formula	theory	remark	result
MnW on amorphous ZrO2	r2SCAN	a learned potential made the glass; this method failed a lab check: effective work function on HfO₂	effective work function 4.059 eV
Sc3Hf on amorphous SiO2	r2SCAN	a learned potential made the glass	effective work function 3.350 eV; work function of the parted electrode 3.046 eV
Al3Ru on amorphous ZrO2	r2SCAN	a learned potential made the glass; this method failed a lab check: effective work function on HfO₂	effective work function 3.626 eV
Zr3Ru on amorphous HfSiO4	r2SCAN	a learned potential made the glass; this method failed a lab check: effective work function on HfO₂	effective work function 3.907 eV
Co3Ni gate electrode on amorphous SiO2	r2SCAN	a learned potential made the glass	effective work function 4.193 eV; work function of the parted electrode 4.462 eV; unrelaxed work of separation 0.792 J/m²
largely disordered Al3Zr on amorphous Al2O3 with 7 O/nm² between them	r2SCAN	a learned potential made the glass; this method failed its lab check	effective work function 3.152 eV
largely disordered Tc3Ba on amorphous ZrO2 with 7 O/nm² between them	r2SCAN	a learned potential made the glass; this method failed its lab check	effective work function 3.588 eV
crystalline Ti3ScN4 gate electrode on amorphous Al2O3	r2SCAN	a learned potential made the glass; this method failed its lab check	effective work function 3.278 eV
crystalline Pt3Ag on amorphous ZrO2 with 7 O/nm² between them	r2SCAN	a learned potential made the glass; this method failed its lab check	effective work function 6.309 eV
W3Tl gate electrode on amorphous HfSiO4	r2SCAN	a learned potential made the glass; this method failed a lab check: effective work function on HfO₂	effective work function 4.376 eV
crystalline Rh3Hf gate electrode on amorphous HfO2, interfacial oxygen 2 nm⁻²	r2SCAN	a learned potential made the glass; this method failed its lab check	effective work function 4.503 eV
crystalline W3AlC4 on amorphous ZrO2 with 4.5 O/nm² between them	r2SCAN	a learned potential made the glass; this method failed its lab check	effective work function 3.941 eV